Simulation summary

formula  symmetry  case  method  volume [Å³/atom]
Ti2PbBaO6  P4/mmm  -2.25% biaxial strain in the (001) plane  GGA-PBEsol  12.0
V4TiSi3  I4/mcm  +1.2% biaxial strain in the (001) plane  MACE-MPA-0 (machine-learned potential)  13.6
InGaN2  Cm  -  PET-OMAD-S (machine-learned potential)  13.4
hexagonal Pd2Ge  P-62m  +1.5% biaxial strain in the (10-10) plane  PET-OMat-S (machine-learned potential)  15.5